Simulation summary

With r2SCAN, we obtain for Rb3AgPb2F9 (space group P-3m1) a magnetic moment of 0.0 Bohr magnetons per atom.
With r2SCAN+U, we obtain for CoFe2(PO4)3 (space group R-3c) a magnetic moment of 0.0 Bohr magnetons per atom.
Calculations on orthorhombic CoCrNb (space group Imma, no. 74) with r2SCAN yield a magnetic moment of 0.0 Bohr magnetons per atom.
Calculations on YMnAl11 (space group C2/m) with r2SCAN yield a magnetic moment of 0.0 Bohr magnetons per atom.
With r2SCAN+rVV10, we obtain for triclinic C$_{14}$H$_{8}$Mn$_{2}$N$_{12}$W (space group P$\bar{1}$, no. 2) a magnetic moment of 0.0 Bohr magnetons per atom.
Calculations on cubic MnPbCs$_{2}$F$_{6}$ (space group Fm$\bar{3}$m, no. 225) with r2SCAN+U yield a magnetic moment of 0.0 Bohr magnetons per atom.
With r2SCAN, we obtain for trigonal PuPtAgO$_{6}$ (space group P$\bar{3}$1c, no. 163) a magnetic moment of 0.0 Bohr magnetons per atom.
With r2SCAN, we obtain for CsK2PuO5 (space group Immm) a magnetic moment of 0.0 Bohr magnetons per atom.